Calculated properties

## α-cristobalite SiO2(101) with 4.9 single silanols per nm², reaction Sn-O-H* + Hf(NMe2)4 → Sn-O-Hf(NMe2)3* + HNMe2 (next cycle's ligand exchange; following O-H* + SnCl4 → O-SnCl3* + HCl and then O-SnCl3* + H2O → O-SnCl2(OH)* + HCl and then O-SnCl2(OH)* + H2O → O-SnCl(OH)2* + HCl and then O-SnCl(OH)2* + H2O → O-Sn(OH)3* + HCl; the grafted Sn is bonded to one O and one OH of the surface), 1.63 nm² cell
r²SCAN+rVV10 results
remark: not checked against measurements
pre-reaction adsorption energy, negative when bound: -2.62 eV